DFT results

r2SCAN's bands fitted to HSE06's (with spin-orbit coupling) predicts that Na₂ZnS₂ in No. 72 has a band gap of the bands used, in HSE06 with spin-orbit coupling of 3.48 eV.
r2SCAN's bands fitted to HSE06's (with spin-orbit coupling) predicts that BaLaCuS3 in Pnma has a band gap of the bands used, in HSE06 with spin-orbit coupling of 1.92 eV.
r2SCAN's bands fitted to HSE06's (with spin-orbit coupling) predicts that Cd4TeSe3 in I-42m (temperature: 300, bands: hse06, carriers: electrons, doping: 19) has a band gap of the bands used, in HSE06 with spin-orbit coupling of 1.30 eV.
r2SCAN's bands fitted to HSE06's (with spin-orbit coupling) gives Zn₂PbSiAs₄ in No. 82 (temperature: 900, bands: hse06, carriers: holes, doping: 19) a band gap of the bands used, in HSE06 with spin-orbit coupling of 0.59 eV.
r2SCAN's bands fitted to HSE06's (with spin-orbit coupling) predicts that BaSn₃S₄ in No. 6 has a band gap of the bands used, in HSE06 with spin-orbit coupling of 1.20 eV.
r2SCAN's bands fitted to HSE06's (with spin-orbit coupling) predicts that spinel Mg₂GeO₄ has a band gap of the bands used, in HSE06 with spin-orbit coupling of 5.26 eV.
r2SCAN's bands fitted to HSE06's (with spin-orbit coupling) predicts that Ca₂SiSe₄ in No. 62 has a band gap of the bands used, in HSE06 with spin-orbit coupling of 3.42 eV.
r2SCAN's bands fitted to HSE06's (with spin-orbit coupling) gives GaAlAsP in R3m a band gap of the bands used, in HSE06 with spin-orbit coupling of 1.96 eV.
r2SCAN's bands fitted to HSE06's (with spin-orbit coupling) predicts that chalcopyrite MgSiAs₂ has a band gap of the bands used, in HSE06 with spin-orbit coupling of 1.77 eV.
r2SCAN's bands fitted to HSE06's (with spin-orbit coupling) predicts that Na2AgSb in Cmcm has a band gap of the bands used, in HSE06 with spin-orbit coupling of 1.01 eV.
r2SCAN's bands fitted to HSE06's (with spin-orbit coupling) predicts that HgZn₂Se₃ in No. 9 has a band gap of the bands used, in HSE06 with spin-orbit coupling of 1.27 eV.
r2SCAN's bands fitted to HSE06's (with spin-orbit coupling) gives CdInSbTe in No. 160 a band gap of the bands used, in HSE06 with spin-orbit coupling of 0.55 eV.
r2SCAN's bands fitted to HSE06's (with spin-orbit coupling) gives Ba₁₁(CN₂)₂N₆ in No. 34 (temperature: 900, bands: hse06, carriers: holes, doping: 19) a band gap of the bands used, in HSE06 with spin-orbit coupling of 1.18 eV.
r2SCAN's bands fitted to HSE06's (with spin-orbit coupling) gives LiGe3SbTe5 in R3m a band gap of the bands used, in HSE06 with spin-orbit coupling of 0.41 eV.
r2SCAN's bands fitted to HSE06's (with spin-orbit coupling) gives Cd₄ZnTe₅ in No. 82 (temperature: 900, bands: hse06, carriers: electrons, doping: 19) a band gap of the bands used, in HSE06 with spin-orbit coupling of 1.39 eV.
r2SCAN's bands fitted to HSE06's (with spin-orbit coupling) gives KBaPSe₄ in No. 62 a band gap of the bands used, in HSE06 with spin-orbit coupling of 2.04 eV.